Simulation summary

* SnS2 (tin sulfide) (Fd-3m), uniaxially strained by +1% along [110]: GGA-PBEsol (remark: doubtful) static ε_r 13.7; vs observed: unstrained SnS2 (P-3m1): static permittivity = 17.8 (in the basal plane, infrared reflectivity)
* ordered Ga0.5Al0.5N (P3m1), -1.5% biaxial strain parallel to (0001): HSE06@PBE calculated band gap E_g 4.30 eV
* ZrGeO4 (P-4m2): GGA-PBE density ρ 5.718 g cm⁻³, average nearest-neighbor distance 1.960 angstrom, lattice parameter a 3.465 angstrom, c lattice constant 5.512 angstrom, Ge-site bond length averaged over the 4 nearest neighbours 1.930 angstrom
* monoclinic Nb6C5 (C2/m), +2.4% (001) biaxial strain, out-of-plane dimension fixed: GGA-PBEsol (remark: doubtful) strain-induced change in total energy 23.09 meV per atom